Computed values

Within LDA, a free-standing 2D crystal of VAsCl (in the VAsBr lattice) is found to have a magnetic moment per atom of 0.3 μ_B/atom.

Within PBEsol, Ta4RuCo (No. 123) is found to have a magnetic moment per atom of 0.1 μ_B/atom.